Simulation summary

1. unsupported (110) slab of rutile TiO2 (space group P42/mnm) containing 6 cation layers, 2×1, bare, 1 Y for Ti and 1 interstitial H per cell (38 Å²), dopants in the middle layers of the film: LDA on r2SCAN+rVV10 geometries (remark: not checked against measurements) solution energy (taking up bixbyite Y2O3 and H2O and giving off rutile TiO2) 0.370 eV per Y, magnitude of the dopant-induced change in the vacuum potential step across the slab 0.42 eV
2. freestanding (101)-oriented tetragonal HfO2 (P42/nmc) thin film with a thickness of 6 cation layers, indexed on a 3.6 × 3.6 × 5.2 Å cell, with 2 H2O taken up on each face, doped with 2 Y for Hf and 1 O vacancy per 45 Å² cell, dopants in the outermost cation layer at the face with the lower vacuum level before doping: one-shot HSE06 on r2SCAN+rVV10 orbitals and geometries (remark: not checked against measurements; includes the doped film's leaving its phase) solution energy E_sol with respect to C-type Y2O3 and monoclinic HfO2 -0.774 eV per Y